reaction CH* → C* + H* on Al/Cu-terminated θ-CuAl2(101) by optB88-vdW//rev-vdW-DF2 (remark: not checked against measurements; the surface itself rearranges) => surface reaction energy ΔE, each adsorbate in its own cell 0.30 eV
hydroxylated monoclinic ZrO2(-111), with 4.5 bridging OH per nm², reaction O-Ti(NMe2)3* + H2O → O-Ti(NMe2)2(OH)* + HNMe2 (co-reactant's ligand exchange; following O-H* + Ti(NMe2)4 → O-Ti(NMe2)3* + HNMe2; the grafted Ti is bonded to two O of the surface), lateral cell size 1.33 nm² by HSE06-D3(BJ)//r²SCAN+rVV10 (remark: r2SCAN+rVV10 missed its lab check on barriers; a higher saddle may lie on the way; a lower path may exist; the barrier may be largely the molecule's release from another site) => E_act (adsorbed reactants → TS) 1.48 eV, energy of the transition state with respect to the infinitely separated reactants 0.36 eV, E(TS) − E(adsorbed products) 0.66 eV
interstitial H near the interface of HfO2 on GaN(0001), 4.6 Å into the amorphous HfO2 from interface 2, the N face, (000-1), of GaN against HfO2, bonded to 1 O at charge +1, bonded to 3 Hf at charge -1 by HSE06 (remark: one site in one model; this method missed its lab check; includes rebonding) => configuration-coordinate difference ΔQ between the +1 and -1 charge states 17.0 amu^½ Å
silicon substituted on the hafnium site at the 180° domain wall on (010) in ferroelectric Pca2_1 HfO2, tetragonal pattern not reversed, polar layers in register, biaxially strained +1% across the polar axis, charge 0, defect at (0, 0, 0) of the non-polar parent's unit cell, 53 Å² of wall per defect by HSE06 on r²SCAN+rVV10 geometries (remark: not checked against measurements; the wall slides freely from some places; the wall is held partway through a step, so it depends on the defects' spacing) => domain-wall binding energy of the defect (positive = bound) 0.865 eV
single-layer GaS stacked on polar single-layer CuGaP2Se6, √3×√3/1×1 supercell, twist angle 30°, polar layer strained to match, its polarization pointing toward GaS, which is on its Cu side by r²SCAN+rVV10 (remark: not checked against measurements) => E_CBM(GaS) − E_CBM(polar layer) 0.344 eV, conduction band minimum of GaS relative to the vacuum level below the polar layer -4.068 eV
tetragonal SrTiO3, strontium-site sodium next to strontium-site sodium, charge -1, spin 1/2, about C1 symmetry, nucleus: Na with 8 O at 2.54 to 2.85 Å, part of the defect, 2.83 Å from the atom with the most spin by DD-PBE0 on HSE06 geometries (remark: this charge is never the stable one; some of the distortion may be the host's own) => ²³Na nuclear quadrupole coupling constant 0.72 MHz, Voronoi spin population of the atom -0.001 electrons
transition state 2 for aqueous-phase rupture of the Sc–N bond by F⁻ in a ScF2(H2O)-NHSc(OH)2(H2O) cluster representing ScN, 3 further explicit waters, etchant at 1 mol/L, a path on which the metal first binds the new group; at this point: Sc-N breaks and H transfer by ωB97M-V/SMD//B3LYP-D4 => Wiberg bond order between the central Sc and the leaving N 0.13, IAO charge on the central Sc atom 1.42 e, IAO partial charge of the leaving nitrogen atom -1.01 e
manganese cluster (n = 3) on a monolayer WS2 support, lowest-lying isomer found, unreacted with the support by PBEsol (remark: the same calculation in r2SCAN+rVV10 missed its lab check; rests on an intact structure that is metastable against reacting with the surface; its magnetic state differs between methods) => adatom detachment energy (one atom, final state an isolated adatom) 1.41 eV
borosilicate glass with an atomic ratio B:Si = 4:15 (modeled as Si30B8O72), reaction Si-O + HCl → Si-Cl + H-O of one molecule with one Si-O bond, lowest identified by screening such bonds by r²SCAN on r²SCAN+rVV10 geometries (remark: the same calculation in r2SCAN+rVV10 missed its lab check on reaction energies; the glass is a bond-switching model) => ΔE_rxn (vs. free molecule + empty glass, negative = favourable) -0.10 eV
OH-terminated m-HfO2(-111) (terminal OH: 2.3 nm⁻², bridging OH: 2.3 nm⁻²), C atom (in C4FeO4; bonded to O and Fe; one of 4 alike) of the adsorbed product of the step Fe(CO)5 → Fe(CO)4* + CO, coverage 0.76 × 10¹⁴ cm⁻² by r²SCAN on r²SCAN+rVV10 geometries (remark: the product may have lower forms) => C Bader charge (ground state) 0.86 e, initial-state C 1s CLS range over like atoms (max − min) 0.38 eV
a-In–Ga–Zn–O with cation ratio In:Ga:Zn = 1:4:1, O atom (bonded to 1 In and 2 Ga; to 1 In, 1 Ga and 1 Zn without the defect; 3.44 Å from the defect) at interstitial H (charge -1; as a hydroxyl; nearest metals Zn at 2.4 Å, Ga at 2.5 Å, Zn at 2.6 Å, Ga at 2.6 Å and In at 3.1 Å) by r²SCAN (remark: not checked against measurements; a learned potential made the glass; metals trap two of the electrons, and in HSE06 such forms are almost never as stable as charge +1; includes a lasting rearrangement of the glass; without the cell's charged background, about 0.2 eV higher per unit of positive charge; with the core hole its sign may differ) => initial-state O 1s core-level binding energy shift relative to the O average in the defect-free film -0.42 eV, O 1s binding energy shift in the initial-state approximation, relative to the same atom without the defect -0.60 eV
solution-phase reaction HBr + AlCl2(SbH2)(H2O) → AlBrCl2(H2O) + SbH3 (solvent: water), 1 molar in pure water, molecules treated as undissociated, explicit solvent omitted by r²SCAN-D4/SMD//B3LYP-D4 (remark: checked against only a few measurements) => ΔrG(25 °C) -109.5 kJ/mol
α-Al2O3 [R-3c], C on Al's site next to Ge on Al's site, charge 0 by r²SCAN => average Bader charge of 2 O atoms 5.7 Å from the defect center -1.67 e
substitutional Ir at a lattice site 0.7 Å below the stepped Mo(321) surface by r²SCAN+rVV10 on rescaled rev-vdW-DF2 geometries (remark: the same calculation in rev-vdW-DF2 missed its lab check on pure metals) => formation energy of substitutional Ir on the Mo site (referenced to the elemental solids) -0.48 eV, E_seg (vs. equivalent site 4.0 Å deep, negative when this site is preferred) -0.71 eV
elementary step Si3H8* → SiH3SiHSiH3* + H* on NiSi(111) (Ni/Si termination, Cl precoverage 6.9 nm⁻²), lateral cell area: 1.16 nm² by harmonic transition-state theory on rev-vdW-DF2 (remark: this method missed its lab check on clean surfaces' barriers; an adsorbed state may be short-lived; no saddle was found on the path) => log10 of the forward rate constant in s⁻¹ at 200 °C 3.3, log10 of the forward rate constant in s⁻¹ at 300 °C 4.9, log10 of the forward rate constant in s⁻¹ at 400 °C 6.0
near-interface O vacancy in polar-face SiO2/4H-SiC interface model 3, 0.7 Å into the amorphous SiO2 from interface 1, the Si face, (0001), of 4H-SiC against SiO2, total charge 0, reaction: among the atoms of Si-Si + H2, a step that breaks H-H and forms Si-H and Si-H by HSE06 + transition-state theory with a kT/h prefactor (remark: one path at one site in one model; a more direct path may be much lower; not checked against measurements) => log10 of the ZPE-corrected forward rate constant in s⁻¹ at 125 °C -3.5, log10 of the ZPE-corrected forward rate constant in s⁻¹ at 400 °C 3.4, log10 of the backward rate constant in s⁻¹, including ZPE correction, at 125 °C -27.3, log10 of the backward rate constant in s⁻¹, including ZPE correction, at 400 °C -10.6